Computed values

According to DFT (PBE), an atomically thin sheet of Se1 Te1 Ti1 (on the lattice of HfSeTe) (remark: doubtful) has an E_vac − E_F of 4.9 eV.